Calculated properties

Q: What does PBEsol give for Ba3Au2 (R-3) (-1% biaxial strain in the (0001) plane)?
A: The D(E) averaged from about 0.4 eV below to about 0.4 eV above E_F is 0.850 states/eV per atom, the strain energy is 0.637 meV per atom and the average of the two in-plane principal stresses (tension taken as positive) is -0.304 GPa.

Q: What does PBEsol give for tetragonal Mn3CuN (manganese copper nitride) (P-4m2, tetragonal)?
A: The D(E) averaged from about 0.4 eV below to about 0.4 eV above E_F is 0.823 states/eV per atom and the highest spin magnetic moment among all atomic sites is 2.842 Bohr magnetons.
In experiments on Mn3CuN (tetragonal, P4/mmm), the ordered moment is 1.12 μB (for Mn, Mn III site, approximate).

Task: estimate the PBE+D3(BJ) result for TiZrTaNbS8 (P2/m) (on the lattice of HfZrTaNbS8) (remark: doubtful).
Answer: D(E) averaged from about 0.4 eV below to about 0.4 eV above E_F 0.423 states/eV per atom

Q: What does r2SCAN give for rhombohedral In (indium) (R-3m, rhombohedral)?
A: The D(E) averaged from about 0.4 eV below to about 0.4 eV above E_F is 0.414 states/eV per atom.

Task: estimate the r2SCAN result for trigonal WZrS4 (P-3m1, trigonal).
Answer: D(E) averaged from about 0.4 eV below to about 0.4 eV above E_F 0.123 states/eV per atom

Task: estimate the PBEsol result for hexagonal TaNb5C6 (P-6m2, hexagonal) (constrained to the TaNb5N6 lattice).
Answer: D(E) averaged from about 0.4 eV below to about 0.4 eV above E_F 0.698 states/eV per atom

Q: What does PBEsol give for MnFe2PdB2 (Cmm2)?
A: The D(E) averaged from about 0.4 eV below to about 0.4 eV above E_F is 0.784 states/eV per atom, the spin polarization near E_F is -3.05 % and the highest spin magnetic moment among all atomic sites is 2.038 Bohr magnetons.

Q: What does WC give for orthorhombic NbSn2 (Fddd, orthorhombic) (+1% [010] uniaxial strain, lateral dimensions fixed)?
A: The D(E) averaged from about 0.4 eV below to about 0.4 eV above E_F is 0.519 states/eV per atom.

Task: estimate the PBE result for thiospinel CuTi2S4 (Fd-3m) (+2% biaxial strain in the (001) plane, other dimensions held) (remark: doubtful).
Answer: D(E) averaged from about 0.4 eV below to about 0.4 eV above E_F 0.500 states/eV per atom

Task: estimate the PBE result for orthorhombic PdGe (palladium monogermanide) (Pnma, orthorhombic) (constrained to the NiGe lattice).
Answer: D(E) averaged from about 0.4 eV below to about 0.4 eV above E_F 0.219 states/eV per atom

Task: estimate the LDA result for cobalt pentlandite (Co9S8) (biaxial ε_∥ = -0.75%, (110) plane).
Answer: D(E) averaged from about 0.4 eV below to about 0.4 eV above E_F 0.403 states/eV per atom

Q: What does LDA give for rhombohedral Na2Hf3Cl8 (R-3m, rhombohedral)?
A: The D(E) averaged from about 0.4 eV below to about 0.4 eV above E_F is 0.363 states/eV per atom.

Task: estimate the AM05 result for tetragonal CoFe2Pt (P4/mmm, tetragonal) (constrained to the RuFe2Pt lattice).
Answer: D(E) averaged from about 0.4 eV below to about 0.4 eV above E_F 1.164 states/eV per atom and highest spin magnetic moment among all atomic sites 2.823 Bohr magnetons

Task: estimate the LDA result for Pb3HfNb2O9 (Cmmm).
Answer: D(E) averaged from about 0.4 eV below to about 0.4 eV above E_F 0.305 states/eV per atom

Task: estimate the MS2 result for trigonal CrTiNbN3 (P3m1, trigonal).
Answer: D(E) averaged from about 0.4 eV below to about 0.4 eV above E_F 0.342 states/eV per atom, spin polarization near E_F -18.39 % and highest spin magnetic moment among all atomic sites 2.446 Bohr magnetons

Task: estimate the r2SCAN result for orthorhombic HfZrNb2W2 (Pmma, orthorhombic) (remark: doubtful).
Answer: D(E) averaged from about 0.4 eV below to about 0.4 eV above E_F 0.821 states/eV per atom